According to r2SCAN, intrinsic part, bands filled at 300 K, indium monotelluride-II has a spin Hall conductivity in r2SCAN with the spin along its own flow of 0 ħ/e S/cm and a spin Hall conductivity in r2SCAN of 53 ħ/e S/cm.
According to isotropic Eliashberg theory in r2SCAN, zirconium mononitride (R-3m, No. 166) (spin-orbit: if heavy) has a superconducting temperature by isotropic Eliashberg theory of 6.7 K. Experimentally, ZrN (B1 (NaCl), Fm-3m) has a superconducting temperature of 9.8 K (maximum reported, may be off-stoichiometric).
At the DFT-r2SCAN level, Hf1 Mg1 Os4 Sc4 (P4/m, No. 83) shows a net magnetic moment of 0.00 μB per atom.
At the DFT-r2SCAN level, Hg2 Mo2 O7 (P-1, No. 2) shows a shear modulus of 27 GPa and a Young's modulus of 67 GPa.
According to self-consistent phonons (a learned potential corrected by r2SCAN+U, on DFT's structure as the potential relaxed it when warm), Cs2FeO4 (Pnma) (temperature: 300) has a lowest static frequency in the superlattice at 300 K by SCPH in a potential corrected to r2SCAN+U of 21 cm⁻¹, a static frequency of the softest mode that doubles the cell at 300 K by SCPH in a potential corrected to r2SCAN+U of 21 cm⁻¹, a static frequency of the lowest optical mode at Γ at 300 K by SCPH in a potential corrected to r2SCAN+U of 36 cm⁻¹, a static frequency of the lowest optical mode at Γ, if it's polar, at 300 K by SCPH in a potential corrected to r2SCAN+U of 36 cm⁻¹, an anharmonicity σ at 300 K by SCPH in a potential corrected to r2SCAN+U of 0.27 and a vibrational free energy at 300 K by SCPH in a potential corrected to r2SCAN+U of -3.4 meV per atom.
At the DFT-r2SCAN level, H4 Mg2 Pd1 (C2/c, No. 15) shows a formation energy of -0.29 eV per atom.
At the Boltzmann equation in r2SCAN, with Ge's mass set to 118.7 level, ZnGeN2 (Pmc21) (temperature: 300, grain: 20, mass of: Ge, mass: 118.7) shows a share of the lattice thermal conductivity that is tunnelling between modes at 300 K by the Boltzmann equation in r2SCAN, with one element's mass changed of 0.00 %, a share of the heat-carrying phonons' scattering that is by four-phonon collisions at 300 K by the Boltzmann equation in r2SCAN, with one element's mass changed of 4.0 %, a free path beyond which half of the heat is carried at 300 K by the Boltzmann equation in r2SCAN, with one element's mass changed of 365.4 nm, a lattice thermal conductivity along a at 300 K by the Boltzmann equation in r2SCAN, with one element's mass changed of 86.90 W/(m K), a lattice thermal conductivity along b at 300 K by the Boltzmann equation in r2SCAN, with one element's mass changed of 59.86 W/(m K) and a lattice thermal conductivity along c at 300 K by the Boltzmann equation in r2SCAN, with one element's mass changed of 77.94 W/(m K).
At the DFT-r2SCAN level, zirconium diboride (Cmmm, No. 65) shows a formation energy of -1.03 eV per atom. Experiment gives ZrB2 (P6/mmm) a formation enthalpy of -323 kJ/mol (298 K).
At the DFT-r2SCAN level, PdAu3Sb4 (P-3m1) shows a net magnetic moment of 0.00 μB per atom.
According to HSE06, on the structure from r2SCAN, of the electrons alone, at long wavelengths, calcium peroxide (I4/mmm, No. 139) has a birefringence in HSE06 of 0.072 and a refractive index in HSE06 of 1.737. In the lab, it shows a refractive index of 1.895 (tetragonal, at 589 nm).
At the r2SCAN+rVV10 level, Ba2 Sn1 (Fm-3m, No. 225) (temperature: 300) shows a lattice thermal conductivity along c at 300 K by the Boltzmann equation in r2SCAN of 2.60 W/(m K).
According to DFT-r2SCAN, LiRuGa2 (Fm-3m) has a net magnetic moment of 0.00 μB per atom.
According to r2SCAN+rVV10, Ag3 Au3 Nb2 Te8 (R3m, No. 160) has a volume of 30.9 Å³ per atom.
At the r2SCAN+rVV10 level, C2 Cs2 Pd1 (P-3m1, No. 164) (temperature: 300) shows a lattice thermal conductivity in its best direction at 300 K by the Boltzmann equation in r2SCAN of 12.58 W/(m K), a mean lattice thermal conductivity with one isotope of each element at 300 K by the Boltzmann equation in r2SCAN of 5.14 W/(m K), a share of the heat-carrying phonons' scattering that is by four-phonon collisions at 300 K by the Boltzmann equation in r2SCAN of 19.5 %, a free path beyond which half of the heat is carried at 300 K by the Boltzmann equation in r2SCAN of 14.7 nm, a lattice thermal conductivity along a at 300 K by the Boltzmann equation in r2SCAN of 1.24 W/(m K) and a lattice thermal conductivity along b at 300 K by the Boltzmann equation in r2SCAN of 1.24 W/(m K).
At the Boltzmann transport at a constant relaxation time (r2SCAN's bands fitted to HSE06's, with spin-orbit coupling) level, Ra3SnO (Pm-3m) (temperature: 300, bands: hse06) shows a Seebeck coefficient without doping at 300 K of 10 μV/K.
According to DFT-r2SCAN, Bi6 Ca1 S4 (P-3m1, No. 164) has a formation energy of -0.59 eV per atom.
According to DFT-r2SCAN, Th2Mn6CoNiP24 (R-3) has a calculated band gap of 0.00 eV.
At the r2SCAN, with independent particles level, C2 N1 Sc2 Ta1 (P-3m1, No. 164) (gap: HSE06, wavelength: 248, period: 100, width: 30, height: 150) shows a film's refractive index n at 248 nm of 2.82 and a film's extinction coefficient k at 248 nm of 1.72.
According to r2SCAN+U, Al2 Co1 Cu3 O6 (P6_3/mcm, No. 193) has a shear modulus of 81 GPa and a Young's modulus of 212 GPa.
According to DFT-r2SCAN, Cs1 La1 Ni6 P6 Sr1 (P4/nmm, No. 129) has a shear modulus of 38 GPa and a Young's modulus of 98 GPa.
According to DFT-r2SCAN, Au1 Ca1 O6 Pt2 (Cmmm, No. 65) has a formation energy of -1.09 eV per atom.
At the r2SCAN+rVV10 level, the (110) surface of pyrochlore Sc2Si2O7 (Fd-3m) shows a surface energy of 1.64 J/m².
At the DFT-r2SCAN level, the (101) surface plane of Al6 Nb1 Zr1 (P4/mmm, No. 123) shows a surface energy of 1.82 J/m².
According to r2SCAN+D3, the (01-11) surface plane of Pt2 Rh1 (P-3m1, No. 164) has a surface energy of 2.31 J/m².